Calculated properties

When the nitrogen–hydrogen complex (N$_{O}$–H$_{i}$) in theta-Al$_2$O$_3$ (most stable configuration of each charge state) is calculated with hybrid DFT (HSE06) (remark: not checked against measurements), the algebraically smallest eigenvalue of P$_{ij}$, the elastic dipole tensor, in the 0 charge state (positive if the crystal expands) is 2.5 eV, the middle principal value of the elastic dipole tensor P$_{ij}$ at q = 0 (positive = expands the crystal) is 4.1 eV and the maximum eigenvalue of the elastic dipole tensor P$_{ij}$ for q = 0 (positive = expansive) is 6.8 eV.
We ran HSE06 (relaxed in HSE06) on interstitial O in amorphous In-Ga-Zn oxide (In:Ga:Zn = 2:1:1) (remark: a learned potential made the glass; not checked against measurements, and a related check on crystals missed) and found that its standard deviation across defect sites of the 0/-1 thermodynamic transition level measured from the valence band edge is 0.27 eV.
When a C atom (bonded to 1 N at 1.62 Å and 4 Si at 1.84 to 1.88 Å; bonded to the added N; 1.7 Å into the 4H-SiC from the interface at the Si face (0001) of 4H-SiC) at a C dangling bond (backed by three Si, a C adatom over a second-layer C) with N in place of the C (charge +2; 0.1 Å into the 4H-SiC from the interface at the Si face (0001) of 4H-SiC) in a stack of SiO2 on the polar faces of 4H-SiC is calculated with PBEsol ΔSCF on HSE06 geometries (remark: atoms' shifts narrowly missed their lab check; one small model of the interface; a final state kept from drawing electrons into an empty level), the C 1s XPS peak shift toward higher binding energy relative to the mean line inside defect-free 4H-SiC is 2.24 eV, the initial-state contribution to the C 1s core-level shift relative to the mean line position inside defect-free 4H-SiC is 2.11 eV and the core-hole screening component of the carbon 1s XPS shift from the mean peak position inside the 4H-SiC without the defect is 0.13 eV.
We ran RPBE//r2SCAN+rVV10 on the etch step *GaCl + HCl(g) → *GaCl-Cl + H (on 1 Sb) (HCl splitting its H-Cl bond; once the site has reacted with 1 HCl) on pristine GaSb(110) (lateral cell size: 1.58 nm²) (remark: not checked against measurements) and found that its binding energy of the reactant to the surface (negative if bound) is -0.10 eV.
We ran r2SCAN+rVV10 on the etch step *ZnF + HCl(g) → *ZnF-Cl + H (on 1 F), where Cl is shared with Zn (HCl splitting its H-Cl bond) on wurtzite ZnO(0001), fluorinated, bridging F at 5.6 nm⁻² (site Zn initially bonded to O (1.93 Å), O (1.93 Å), O (1.94 Å) and F (2.07 Å), 1.08 nm² cell) (remark: the polar slab has an unscreened field) and found that its equilibrium length of the product's new Zn-Cl bond is 2.54 Å.
We ran r2SCAN molecular dynamics on one impact of a neutral 25 eV Ar atom on surface-fluorinated monoclinic HfO$_2$($\bar{1}$11) (F areal density 18.3 nm⁻²) (incident along the normal, on a line that passes 1.88 Å from F 1.8 Å above the top and 1.18 Å from F 1.2 Å above the top, slab at 0 K) (remark: not checked against measurements; the total energy wasn't well conserved; one trajectory, not a mean) and found that its kinetic energy E$_k$ of Ar after scattering from the surface is 1.07 eV and its energy ratio E$_1$/E$_0$ of the scattered Ar projectile is 4.3 %.
We ran transition-state theory on rev-vdW-DF2 on r2SCAN+rVV10 geometries on one triplet O2 molecule in amorphous MgAl2O4 (remark: not checked against measurements; a learned potential made the glass; the search can miss sites where the gas takes an electron or reacts; for the intact gas, which may also react with the glass; uncertain by an order of magnitude or more; a real film may be far more permeable; in some cells the gas is partly an ion, which semilocal DFT favours, or some of the gas's spin passes to the glass, or one of the path's saddles is unconfirmed, so the barrier may be too low, or a lower path may be missing, or what the saddle joins is unconfirmed, or another electronic state may be lower, or the top is approximate, as no saddle converged, or the gas reacts beyond the saddle, or the barrier is only a lower bound for its path) and found that its log10 permeability in mol/(m s Pa) at 25 °C (dilute-gas limit, median of 5 cells) is -71.6, its log10 permeability in mol/(m s Pa) at 200 °C (dilute-gas limit, median of 5 cells) is -50.9 and its log10 permeability in mol/(m s Pa) at 400 °C (dilute-gas limit, median of 5 cells) is -40.4.
We ran PBEsol ΔSCF on r2SCAN+rVV10 geometries on a Cl atom (in Cl2Hf; bonded to Hf; accepting an H bond from O; one of 2 alike) of the adsorbed product of the step O-HfCl3* + H → O-HfCl2* + HCl (earlier: HfCl4 binds at O-H and loses Cl as HCl) on α-cristobalite SiO2(101) with 4.9 single silanols per nm² (coverage 0.61 per nm²) (remark: its lab check passed, but had no case like this; the product may have lower forms) and found that its BE(Cl 2p3/2) relative to E$_{vac}$ of the surface prior to adsorption (single-line experimental calibration) is 204.40 eV.